DFT results

Calculations on CH$_{2}$CC on Co/Si-terminated CoSi(100) with rev-vdW-DF2 yield a smallest bond length between C of the adsorbate and Co of the surface of 1.81 angstrom, a smallest bond length between C of the adsorbate and Si of the surface of 2.01 angstrom, a maximum C-C bond length within the adsorbate of 1.42 angstrom and a max. C-H bond length (adsorbate) of 1.10 angstrom.
Calculations on Cr(CO)$_{6}$ adsorbed on the bare (0001) facet of Co (intact molecule, surface coverage 1.19 nm^-2) with rev-vdW-DF2 yield a shortest C_ads–Co_surf bond distance of 1.85 angstrom.